Calculations on an O atom (bonded to 1 In, 1 Ga and 1 Zn at 1.81 to 2.09 Å) in low-density amorphous InGaZnO$_{4}$ (5.24 g/cm³) (pristine structure from quench run 5) with LAK on r2SCAN geometries (remark: such values missed their lab check; a learned potential made the glass) yield a C_Q (e²qQ/h) of ¹⁷O of 3.91 MHz.